{"formula": "Cs2SnGeBr4Cl2", "sg": "Pmmm", "xc": "HSE06", "remark": "doubtful: it includes the strain energy of another functional's geometry", "mixing energy relative to Cs₂SnGeBr₆ and Cs₂SnGeCl₆ in the P4/mmm structure [meV/atom]": 10.60}